| formula | system | theory | remark | thermochemical threshold energy at 0 K [eV] |
|---|---|---|---|---|
| gas-phase ion-pair formation e⁻ + Te(NH2)(NEt2) → Te(NH2)⁻ + NEt2⁺ (rearranged) + e⁻ | - | PBE0-D3(BJ)//ωB97X-D3(BJ) | not checked against measurements | 5.39 |
| gas-phase dissociative ionization e⁻ + Si(CH2SiMe3)Cl3 → Si(CH2SiMe3)Cl2 + Cl⁺ + 2 e⁻ | - | CCSD(T)//ωB97X-D3(BJ) | not checked against measurements | 17.68 |
| WOCl$_{3}$(py)⁺/Cl⁻ ion pair formed from gas-phase WOCl$_{4}$(py) by electron impact, e⁻ + WOCl$_{4}$(py) → WOCl$_{3}$(py)⁺ + Cl⁻ + e⁻ | py: pyridine | PBE0-D3(BJ)//ωB97X-D3(BJ) | not checked against measurements | 6.25 |
| the gas-phase dissociative electron attachment e⁻ + FeCpH(CO) → FeCp(CO)⁻ + H | - | CCSD(T)//ωB97X-D3(BJ) | not checked against measurements; some of this molecule's thresholds have a large triples correction | 1.61 |
| gas-phase ion-pair formation e⁻ + La(NH2)(NEtMe)2 → La(NH2)(NEtMe)⁺ + NEtMe⁻ + e⁻ | - | r²SCAN-D4//ωB97X-D3(BJ) | not checked against measurements | 7.35 |
| gas-phase dissociative electron attachment e⁻ + Hf(OMe)3(OSiMe3) → Hf(OMe)3⁻ + OSiMe3 | - | r²SCAN-D4//ωB97X-D3(BJ) | not checked against measurements | 5.52 |
| gas-phase dissociative ionization e⁻ + Hf(NMe2)3(NSi2H6) → Hf(NMe2)3 + NSi2H6⁺ (rearranged) + 2 e⁻ | - | ωB97M-V//ωB97X-D3(BJ) | not checked against measurements | 10.94 |
| gas-phase dissociative ionization e⁻ + GeMe2(NMe2) → GeMe2 + NMe2⁺ (rearranged) + 2 e⁻ | - | r²SCAN-D4//ωB97X-D3(BJ) | not checked against measurements; a structure keeps a stray imaginary mode | 8.03 |